Simulation summary

Compound  Space group  Functional  Static dielectric constant  lab value
cinnabar (mercury sulfide)  P3₂21, trigonal  r2SCAN+rVV10  16.9  static permittivity 20 (cinnabar, at 1 MHz)
Cu₄HfS₄ (copper hafnium sulfide)  I4̄2m, tetragonal  r2SCAN+rVV10  9.1  -
Na₂NiP₂ (sodium nickel phosphide)  Cmcm, orthorhombic  DFT (r2SCAN)  19.5  -
K₂NbO₃(OH)  Pc, monoclinic  DFT (r2SCAN)  46.9  -